| formula | symmetry | case | functional | remark | smallest-magnitude principal value of the ⁶⁹Ga hyperfine tensor [MHz] | gallium-69 hyperfine parameter along the principal axis of second-strongest coupling [MHz] | principal value of A(⁶⁹Ga) with the greatest magnitude [MHz] |
|---|---|---|---|---|---|---|---|
| wurtzite gallium(III) nitride | P63mc | defect pair of a Ga vacancy and a N vacancy (V_Ga–V_N), charge +1, spin 1/2, about C1 symmetry, nucleus: Ga with 4 N at 1.93 to 1.95 Å, 1.93 Å from the atom with the most spin | HSE06 | the isotropic part lacks core polarization | -91.3 | -101 | -105 |
| zinc blende gallium(III) arsenide | F-43m | C in an interstitial position (C_i), charge +1, spin 1/2, about C2v symmetry, nucleus: Ga with 4 As at 2.44 to 2.45 Å, 7.33 Å from the atom with the most spin, mean of 4 alike | HSE06 | the isotropic part lacks core polarization | 6.89 | 7.11 | 9.11 |
| β-gallia | C2/m | defect pair of a Ga vacancy and an O vacancy (V_Ga–V_O), charge 0, spin 1/2, on the Ga site with 4 O at a mean 1.84 Å and the O site with 3 Ga at a mean 1.91 Å, about Cs symmetry, nucleus: Ga with 4 O at 1.81 to 1.89 Å, 3.29 Å from the atom with the most spin, mean of 2 alike | HSE06 | the isotropic part lacks core polarization | -1.59 | -2.77 | -2.98 |
| zinc-blende GaP | F-43m | vacancy of P, charge -2, spin 1/2, about C2 symmetry, nucleus: Ga with 4 P at 2.37 to 2.39 Å, 4.26 Å from the atom with the most spin, mean of 2 alike | HSE06 | this charge is never the stable one; the isotropic part lacks core polarization | 172 | 174 | 191 |